When a BiRh₂O₆(103) slab (Pnnm) is calculated with r²SCAN, the surface energy is 1.25 J m-2.
We ran r2SCAN+rVV10 on an ordered InTe₀.₅Se₀.₅(101̄5) slab (P6̄m2) and found that its surface energy is 0.45 J m-2.
We ran r²SCAN on a strontium peroxide(110) slab (I4/m) and found that its surface energy is 0.33 J m-2.
When a PrNd₃(001) slab (I4/mmm) is calculated with r²SCAN, the surface energy is 0.84 J m-2.
When a ScMgCu₄(111) slab (F4̄3m) is calculated with r²SCAN, the surface energy is 1.62 J m-2.
When a Mn₂IrAl(113) slab (P4/mmm) is calculated with r²SCAN, the surface energy is 1.92 J m-2.
We ran r²SCAN on a Co₄NiIr₅(100) slab (Amm2) and found that its surface energy is 2.26 J m-2.
When a MnAl₃N₄(112) slab (Cm) is calculated with r²SCAN (remark: may be polar), the surface energy is 2.06 J m-2.
When a Ta₂V₄InSn(211) slab (P4/mmm) is calculated with r²SCAN, the surface energy is 2.16 J m-2.
When a BeMn₈SiB₁₀O₂₄Te₂(100) slab (P4̄) is calculated with r2SCAN+U (remark: may be polar), the surface energy is 1.01 J m-2.
We ran r²SCAN on a FeRhSb(311) slab (F4̄3m) and found that its surface energy is 1.23 J m-2.
When the (031) surface of NaAgMoO4 (Imma) is calculated with r²SCAN (remark: may be polar), the surface energy is 0.53 J m-2.
When a MgZnScAlSe₅(112̄0) slab (R3m) is calculated with r2SCAN+rVV10, the surface energy is 0.67 J m-2.
We ran r²SCAN on an Al₃BC₃(0001) slab (P6₃/mmc) (remark: may be polar) and found that its surface energy is 2.13 J m-2.
We ran r²SCAN on a barium iodide(111) slab (Fm3̄m) and found that its surface energy is 0.14 J m-2.
We ran r²SCAN on a Li₂MnN₂(010) slab (Ibam) and found that its surface energy is 0.75 J m-2.